Computed values

Formula  Space group  System  Method  Remark  Result
Td-WTe₂  -  2D form, 1L  PBE+D3(BJ)  -  mean distance to the nearest neighbour 2.749 Å; height between the outermost atoms 4.197 Å; lattice constant a 3.452 Å; lattice constant b 6.265 Å
(110) chalcopyrite In₀.₅Ga₀.₅P surface  -  6.0 Å thin film  GGA-PBEsol  -  mean distance to the nearest neighbour 2.379 Å; distance between the film's outermost nuclei 4.628 Å; shortest distance between two atoms 2.309 Å
Li2NbBiO6  R-3  (11-20) surface, 10.4 Å film  GGA-PBEsol  -  mean distance to the nearest neighbour 1.949 Å; distance between the film's outermost nuclei 9.725 Å; shortest distance between two atoms 1.770 Å
(111) Cu3Au-type NiPt₃ surface  -  9.0 Å thin film  GGA-PBE  not the ground state  mean distance to the nearest neighbour 2.703 Å; distance between the film's outermost nuclei 6.700 Å; shortest distance between two atoms 2.692 Å